Computed values

X1-lutetium oxyorthosilicate, O-site S (site 2 of 5), 1 out of 20; SevenNet-l3i5 (machine-learned potential); substitutional energy 3.74 eV
Rb2HgGeSe4 (I-4); PET-OMat-S (machine-learned potential); lowest zone-centre optic mode frequency (negative when imaginary) 20.82 cm-1
InAl₇N₈ (No. 6), neutral N vacancy (site 5 of 8), 32-atom host supercell; DFT (r2SCAN); computed largest energy gap near the Fermi level 2.373 eV; computed occupied-unoccupied gap 0.000 eV
In₄AlPSb₄ (No. 8), In-site Sn (site 2 of 4), 1 out of 12; DFT-PBEsol; substitutional energy 0.68 eV
Mn₃Ru₃ZnP₄ (No. 187), P-site B (9-fold site), 1 out of 12; DFT (r2SCAN); substitutional energy 0.71 eV
MnNi₃S₄ (No. 215), Mn-site Ag, 1 out of 4; PET-OMat-S (machine-learned potential); substitutional energy 4.01 eV
MgCuP (P63mc); DFT-PBEsol; elastic stiffness constant C13 59.20 GPa; elastic stiffness constant C33 113.8 GPa; elastic stiffness constant C44 51.03 GPa; Hill-averaged Poisson ratio 0.303; aggregate compressional wave velocity VP 5.880 km/s; S-wave velocity of the polycrystalline material 3.128 km/s
Cd₂HgS₃(010) surface (No. 36), 10.8-Å-thick slab; DFT (r2SCAN); ionization energy 6.05 eV